DFT results

Compound  Case  Functional  Remark  Result
single Mg adatom on a free-standing pristine 1H-WSe2 monolayer  relaxed adsorption geometry  r2SCAN+rVV10  -  Bader partial charge of magnesium 0.43 e; Hirshfeld spin moment of Mg 0.00 μ_B; total magnetic moment 0 μ_B; minimum Mg–Se distance 3.15 Å
wurtzite CoO(0001) with 5.7 bridging OH per nm² (a model of cobalt's native oxide), carrying the product of MoCl5 → MoCl4* + Cl*  reaction MoCl4* + H2 → MoHCl3* + HCl, 1.40 nm² cell, gas at 10 Pa  transition-state theory on rev-vdW-DF2//r2SCAN+rVV10  not checked against measurements; other bonds change too; the precursor's own reaction is doubtful; this method nearly closes the oxide's gap  E_a,des of the gaseous product at 250 °C (Arrhenius) 0.82 eV; log10 of the desorption rate constant of the gaseous product in s⁻¹ at 250 °C 7.6